Task: estimate the r2SCAN+rVV10 result for C40H34N4 (space group No. 2).
Answer: heat of formation 0.0 eV per atom